Calculated properties

Na₂YScS₄ (sodium yttrium scandium sulfide) [P2/m] was studied in r2SCAN+D3(BJ), where its directionally averaged hole effective mass (harmonic mean) equals 0.558 m_0. Within mBEEF, BaBr₂Cl₂Cs₂ [I4/mmm] (remark: doubtful) is found to have a directionally averaged hole effective mass (harmonic mean) of 4.179 m_0. MgMoO₆RaSr [F-43m] was studied in MS0 (remark: doubtful), where its directionally averaged hole effective mass (harmonic mean) equals 1.633 m_0. Within vdW-DF3-opt1, IO₂PbSb [Cmcm] (remark: doubtful) is found to have a directionally averaged hole effective mass (harmonic mean) of 0.928 m_0. Within optB88-vdW, Ca2Cd3Se4Te [Cm] is found to have a directionally averaged hole effective mass (harmonic mean) of 0.560 m_0. Within SCAN+rVV10, Zr₂TaNb₅S₁₂ (zirconium tantalum niobium sulfide) [P1] (remark: doubtful) is found to have a directionally averaged hole effective mass (harmonic mean) of 3.536 m_0. Al₆As₃PSb₂ [P-4m2] was studied in TM, where its directionally averaged hole effective mass (harmonic mean) equals 0.267 m_0. Within LDA, CdHgSe₂Te₄Zn₄ [C2] (remark: doubtful: the gap is so narrow that the bands may be inverted) is found to have a directionally averaged hole effective mass (harmonic mean) of 0.079 m_0. I₃Li₆N [P-3m1] was studied in PBEsol, where its directionally averaged hole effective mass (harmonic mean) equals 1.173 m_0, its isotropic shear modulus μ (Hill approximation) equals 17.75 GPa, its Young's modulus (Voigt–Reuss–Hill average) equals 44.31 GPa, its elastic modulus C11 equals 52.96 GPa and its elastic modulus C12 equals 22.99 GPa. CsK₂TlCl₄ (cesium potassium thallium chloride) [P2/m] was studied in r2SCAN+SOC, where its directionally averaged hole effective mass (harmonic mean) equals 1.843 m_0. GeHfO₈Sn₂ [Cmm2] was studied in GAM, where its directionally averaged hole effective mass (harmonic mean) equals 1.714 m_0. Cd₄S₃SeTe₂Zn₂ [C2] was studied in PBEsol, where its directionally averaged hole effective mass (harmonic mean) equals 0.175 m_0, its isotropic shear modulus μ (Hill approximation) equals 18.92 GPa, its Young's modulus (Voigt–Reuss–Hill average) equals 50.98 GPa, its maximum phonon frequency at Γ (simulation cell) equals 278.5 cm⁻¹, its enthalpy of mixing ΔH_mix from the Imm2 end members Cd₂ZnS₂Te and Cd₂ZnSe₂Te equals 1.663 meV/atom and its Poisson's ratio (Hill) equals 0.347. Cl₂Pb₂Te [P-3m1] was studied in TASK, where its directionally averaged hole effective mass (harmonic mean) equals 0.743 m_0. Within PBEsol, TiMnSn2O8 [Immm] is found to have a directionally averaged hole effective mass (harmonic mean) of 2.147 m_0, an isotropic shear modulus μ (Hill approximation) of 97.08 GPa, a Young's modulus (Voigt–Reuss–Hill average) of 252.6 GPa, a highest spin magnetic moment among all atomic sites of 2.536 μB, a Poisson's ratio (Hill) of 0.301 and a speed of sound (longitudinal, polycrystalline) of 7.596 km s⁻¹. AuK₃SSe [R3c] was studied in SOGGA11 (remark: doubtful), where its directionally averaged hole effective mass (harmonic mean) equals 5.410 m_0. Within LDA, Br₂F₄Rb₂Se [I4/mmm] is found to have a directionally averaged hole effective mass (harmonic mean) of 0.481 m_0. Cd₆HgTe₇ (cadmium mercury telluride) [R3m] was studied in vdW-DF-cx, where its directionally averaged hole effective mass (harmonic mean) equals 0.116 m_0. BaMgC₄ (barium magnesium carbide) [Cmmm] was studied in PBEsol (remark: doubtful: two programs disagree under PBEsol), where its directionally averaged hole effective mass (harmonic mean) equals 1.371 m_0. SeSr₃Te₂ [Immm] was studied in PBEsol, where its directionally averaged hole effective mass (harmonic mean) equals 0.362 m_0, its isotropic shear modulus μ (Hill approximation) equals 23.88 GPa, its Young's modulus (Voigt–Reuss–Hill average) equals 59.32 GPa, its Poisson's ratio (Hill) equals 0.242 and its speed of sound (longitudinal, polycrystalline) equals 3.795 km s⁻¹. RbNa₂CuO₂ (rubidium sodium copper oxide) [I4/mmm] was studied in WC (remark: doubtful), where its directionally averaged hole effective mass (harmonic mean) equals 2.551 m_0. MgHfF6 [Fm-3m] was studied in TM (remark: doubtful), where its directionally averaged hole effective mass (harmonic mean) equals 3.281 m_0. Zr4PdPt3Ge4 [P-43m] was studied in AM05, where its directionally averaged hole effective mass (harmonic mean) equals 0.431 m_0. Ba₅SSe₄ [Immm] was studied in AM05, where its directionally averaged hole effective mass (harmonic mean) equals 0.510 m_0. BaAu₂O₂ (barium gold oxide) [I4₁/amd] was studied in r2SCAN, where its directionally averaged hole effective mass (harmonic mean) equals 0.470 m_0. GaAl3P2Sb2 [Cm] was studied in BEEF-vdW (remark: doubtful), where its directionally averaged hole effective mass (harmonic mean) equals 0.197 m_0. Within r2SCAN, KLiCu2Br4 [I222] is found to have a directionally averaged hole effective mass (harmonic mean) of 1.159 m_0. Within LDA, PbCdTe2 [Pmc21] is found to have a directionally averaged hole effective mass (harmonic mean) of 0.423 m_0. Within r2SCAN, diantimony pentasulfide [C2/c] (remark: doubtful) is found to have a directionally averaged hole effective mass (harmonic mean) of 0.805 m_0. Within TASK, Mg₃O₈Sb₂ [R-3m] (remark: doubtful) is found to have a directionally averaged hole effective mass (harmonic mean) of 1.232 m_0. Within PBEsol, Al₄As₄InSb [R3m] is found to have a directionally averaged hole effective mass (harmonic mean) of 0.219 m_0, an isotropic shear modulus μ (Hill approximation) of 33.81 GPa, a Young's modulus (Voigt–Reuss–Hill average) of 86.19 GPa, an elastic modulus C11 of 114.6 GPa and an elastic modulus C12 of 40.62 GPa. BaPb₃Se₄ (barium lead selenide) [Cmmm] was studied in PBEsol (remark: doubtful), where its directionally averaged hole effective mass (harmonic mean) equals 0.136 m_0. Within PBEsol, Br₂HK [I4/mcm] is found to have a directionally averaged hole effective mass (harmonic mean) of 0.972 m_0, an isotropic shear modulus μ (Hill approximation) of 7.15 GPa, a Young's modulus (Voigt–Reuss–Hill average) of 18.13 GPa, an elastic modulus C11 of 26.17 GPa and an elastic modulus C12 of 13.62 GPa.